First-principles data

crystal  symmetry  case  method  remark  calculated band gap [eV]  experiment
Fe2CuSrF8  Cmmm, orthorhombic  -  TM  -  0.00  -
(100) Sc2Y2Ge2N surface  I4/mmm, tetragonal  film thickness 8.5 Å  HSE  -  0.00  -
Mo4WAl  C2/m  -  PBEsol+DMFT  -  0.00  -
(110) Al4CuIr5 surface  P4/mmm, tetragonal  film thickness 8.4 Å  HISS  -  0.00  -
(001) Cu2LiCsBr4 surface  I222, orthorhombic  film thickness 13.5 Å  HSE  -  3.88  -
(010) CdCu2SiSe3Te surface  Cm, monoclinic  film thickness 12.3 Å  HSE  -  2.04  -
(010) Cd2SeTe surface  Pmn2_1, orthorhombic  film thickness 8.9 Å  BLYP  -  1.27  -
(100) AlIn8 surface  I4/mmm, tetragonal  film thickness 15.2 Å  HSE  -  0.00  -
Pt4MoW  -  thin (110)-oriented layer, roughly 8 Å in thickness, outermost Mo sites occupied by V  HSE12s  -  0.00  -
CdPb3S4  Pm-3m, cubic  -  GGA-PBEsol  -  0.00  -
Ni5Si  Pmmn  (001) surface, 9.8 Å film  r²SCAN  -  0.00  -
CuBiS2  R-3m  (11-20) surface, 8.3 Å film  GGA-PBEsol  -  1.39  bulk CuBiS2 (Pnma): band gap 1.65 eV
Ru3Pd5Cr  Imm2, orthorhombic  -  WC  -  0.00  -
ZrNiGe  Pnma  (001) surface, 3.6 Å film  r2SCAN+rVV10  -  0.00  -
(110) Zn2Hf3 surface  P4/mmm, tetragonal  film thickness 4.6 Å  HSE  -  0.00  -
KAg2PSe4  I-42m  -  GGA-PBEsol  -  0.29  -
(010) InCuBa3 surface  C2/m, monoclinic  film thickness 8.6 Å  HSE  -  0.00  -
Bi2MgCaCs2  P-4m2, tetragonal  -  PBEsol+D3  -  0.59  -
In3Yb  Pm-3m, cubic  -  HISS  -  0.00  -
(11-20) Sn2AuNi2 surface  P3m1, trigonal  film thickness 6.4 Å  r²SCAN  -  0.00  -
(11-20) Hf4GeC2Bi surface  P-6m2, hexagonal  film thickness 8.3 Å  AM05  -  0.00  -
(010) ZnSr2GeN surface  P2_1/m, monoclinic  film thickness 7.5 Å  HISS  doubtful  0.26  -
In2AuBaGe  I4mm, tetragonal  -  r2SCAN+SOC  -  0.00  -
Sn2In3Ag3Cu4  Cm, monoclinic  -  GGA-PBEsol  -  0.00  -